Calculated properties

- hexagonal WMoS4 (#187), at 300 K: r2SCAN+rVV10 lattice thermal conductivity along the a axis 150 W/(m K), κph ∥ b 150 W/(m K), c-axis phonon thermal conductivity kph 1.7 W/(m K)
- tetragonal Cs2V5O13 (#107): r2SCAN+U magnetization M 0.00 μ_B/atom
- monoclinic BaTeO4 (#14), holes: r2SCAN+SOC absolute Seebeck coefficient S(T = 900 K) at doping level N = 1e+18 cm⁻³ 812 uV/K, absolute Seebeck coefficient S(T = 900 K) at doping level N = 1e+19 cm⁻³ 614 uV/K, absolute Seebeck coefficient S(T = 900 K) at doping level N = 1e+20 cm⁻³ 416 uV/K, absolute Seebeck coefficient S(T = 900 K) at doping level N = 1e+21 cm⁻³ 221 uV/K
- orthorhombic AgScSnS4 (#74): r2SCAN root-mean-square displacement of Ag along one axis at 0 K 0.049 Å, root-mean-square displacement of Sc along one axis at 0 K 0.051 Å, root-mean-square displacement of Sn along one axis at 0 K 0.039 Å, root-mean-square displacement of S along one axis at 0 K 0.052 Å